| Formula | Symmetry | System | Method | Remark | Result |
|---|---|---|---|---|---|
| zinc-blende ZnS(110), with one H2S for each top Zn, a third of them split into SH and H | - | Cl atom (bonded to Zn of the surface; accepting 2 H bonds from S) of reacted HCl (split into Cl (on Zn) and H (on S)), coverage 0.82 per nm² | r²SCAN on r²SCAN+rVV10 geometries | the surface is metastable, as it has a lower form; other products may be lower | initial-state Bader charge of Cl (no core hole) -0.67 e; final-state Bader charge of Cl, including the core-hole charge 0.03 e; adsorbate's uptake of Bader electrons in response to core ionisation (overstates the charge transfer) 0.31 |
| bare NiAl(110) | - | Cl atom (bonded to Nb) of intact adsorbed NbCl5, coverage 1.08 per nm² | r²SCAN on r²SCAN+rVV10 geometries | a charge-transfer final state, so the main line may lie higher | final-state Bader charge of Cl, including the core-hole charge 0.02 e; adsorbate's uptake of Bader electrons in response to core ionisation (overstates the charge transfer) 0.90 |
| distorted, bare (100) slab of cubic TaN | - | Cl atom (bonded to Mo, and to Ta of the surface; Cl-Mo 2.52 Å, Cl-surface Ta 2.46 Å; one of 2 alike) of intact adsorbed MoCl5, coverage 0.65 per nm² | r²SCAN on r²SCAN+rVV10 geometries | the thin slab distorts; the surface is metastable, as it has a lower form; may be in another magnetic state | initial-state Bader charge of Cl (no core hole) -0.60 e; final-state Bader charge of Cl, including the core-hole charge -0.01 e; adsorbate's uptake of Bader electrons in response to core ionisation (overstates the charge transfer) 0.63 |
| 4H-SiC | P63mc | Cl on C's site next to Mg on Si's site, 4H polytype, charge +1, on the C site with 4 Si at 1.89 Å and the Si site with 4 C at 1.89 to 1.90 Å, atom: Cl with 3 Si at 2.24 to 2.31 Å and 1 Mg at 2.33 Å, part of the defect | r²SCAN | - | ground-state partial charge on chlorine from Bader analysis -0.94 e |
| fluorinated wurtzite ZnO(10-10), with 11.9 F per nm² | - | Cl atom (in AlCl2; bonded to Al; Cl-Al 2.08 Å) of reacted AlCl3 (split into AlCl2 (on F and O) and Cl (on Zn)), coverage 0.75 per nm² | r²SCAN on r²SCAN+rVV10 geometries | the surface is metastable, as it has a lower form; other products may be lower | initial-state Bader charge of Cl (no core hole) -0.78 e; final-state Bader charge of Cl, including the core-hole charge 0.05 e; adsorbate's uptake of Bader electrons in response to core ionisation (overstates the charge transfer) 0.17 |
| pristine (10-10) facet of β-phase Si₃N₄ | - | Cl atom (bonded to Si of the surface) of reacted BCl3 (split into BCl2 (on N) and Cl (on Si)), coverage 0.76 per nm² | r²SCAN on r²SCAN+rVV10 geometries | other products may be lower | initial-state Bader charge of Cl (no core hole) -0.76 e; final-state Bader charge of Cl, including the core-hole charge 0.03 e; adsorbate's uptake of Bader electrons in response to core ionisation (overstates the charge transfer) 0.21 |
| bare Rh(111) surface | - | Cl atom (bonded to 3 Rh of the surface; one of 2 alike) of reacted WOCl4 (split into Cl2OW (on Rh) and 2 × Cl (on Rh)), coverage 1.01 per nm² | r²SCAN on r²SCAN+rVV10 geometries | other products may be lower | initial-state Bader charge of Cl (no core hole) -0.38 e; final-state Bader charge of Cl, including the core-hole charge 0.01 e; adsorbate's uptake of Bader electrons in response to core ionisation (overstates the charge transfer) 0.68 |
| Mo(110), with half a layer of O in threefold hollows (2×1) | - | Cl atom (bonded to W; Cl-W 2.29 Å) of intact adsorbed WCl5, coverage 0.89 per nm² | r²SCAN on r²SCAN+rVV10 geometries | partly dissociated, with a bond stretched by over 18%; at best metastable, as a reacted form is lower | initial-state Bader charge of Cl (no core hole) -0.48 e |